- amorphous GeSe2, one NH3 molecule, at one cell's lowest site, centred 3.22 Å from the nearest atom of the undisturbed glass, closest contact N to Ge 2.15 Å, at rest: r2SCAN+rVV10 (remark: a learned potential made the glass; bonds of the glass change) 7th highest harmonic normal-mode frequency of the gas species with the glass network fixed 680 1/cm, 8th highest harmonic normal-mode frequency of the gas species with the glass network fixed 670 1/cm, 9th highest harmonic normal-mode frequency of the gas species with the glass network fixed 320 1/cm, 10th highest harmonic normal-mode frequency of the gas species with the glass network fixed 210 1/cm, 11th highest harmonic normal-mode frequency of the gas species with the glass network fixed 170 1/cm, 12th highest harmonic normal-mode frequency of the gas species with the glass network fixed 140 1/cm
- amorphous Y2Si2O7, one H2 molecule, at one cell's bottleneck, in a ring of 2 Y, 3 Si and 5 O atoms, centred 1.72 Å from the nearest atom of the undisturbed glass, closest contact H to O 2.18 Å, at the transition state: r2SCAN+rVV10 (remark: a learned potential made the glass) highest harmonic frequency from the guest-only partial Hessian 4420 1/cm, harmonic vibrational frequency of the guest's 2nd highest mode with the glass atoms frozen 1010 1/cm, 3rd highest harmonic frequency from the guest-only partial Hessian 660 1/cm, 4th highest harmonic normal-mode frequency of the gas species with the glass network fixed 630 1/cm, 5th highest harmonic normal-mode frequency of the gas species with the glass network fixed 350 1/cm
- amorphous-phase ZrSiO4, one H2 molecule, static geometry at the minimum-energy site of one simulation cell, centre 2.52 Å from the closest atom of the guest-free glass, closest contact H···O = 2.34 Å: r2SCAN+rVV10 (remark: a learned potential made the glass) highest harmonic frequency from the guest-only partial Hessian 4260 1/cm, harmonic vibrational frequency of the guest's 2nd highest mode with the glass atoms frozen 750 1/cm, 3rd highest harmonic frequency from the guest-only partial Hessian 520 1/cm, 4th highest harmonic normal-mode frequency of the gas species with the glass network fixed 430 1/cm, 5th highest harmonic normal-mode frequency of the gas species with the glass network fixed 300 1/cm, 6th highest harmonic normal-mode frequency of the gas species with the glass network fixed 200 1/cm
- amorphous-phase LaAlO3, one Ar atom, at one cell's bottleneck, in a ring of 3 Al, 2 La and 5 O atoms, centred 1.95 Å from the nearest atom of the undisturbed glass, closest contact Ar to O 2.56 Å, at the transition state: r2SCAN+rVV10 (remark: a learned potential made the glass; bonds of the glass change) highest harmonic frequency from the guest-only partial Hessian 310 1/cm, harmonic vibrational frequency of the guest's 2nd highest mode with the glass atoms frozen 190 1/cm
- amorphous-phase GeS2, one Cl2 molecule, static geometry at the minimum-energy site of one simulation cell, centre 3.15 Å from the closest atom of the guest-free glass, closest contact Cl···S = 3.07 Å: r2SCAN+rVV10 (remark: a learned potential made the glass; for the intact gas, which may also react with the glass) highest harmonic frequency from the guest-only partial Hessian 430 1/cm, harmonic vibrational frequency of the guest's 2nd highest mode with the glass atoms frozen 130 1/cm, 3rd highest harmonic frequency from the guest-only partial Hessian 110 1/cm, 4th highest harmonic normal-mode frequency of the gas species with the glass network fixed 90 1/cm, 5th highest harmonic normal-mode frequency of the gas species with the glass network fixed 60 1/cm, 6th highest harmonic normal-mode frequency of the gas species with the glass network fixed 60 1/cm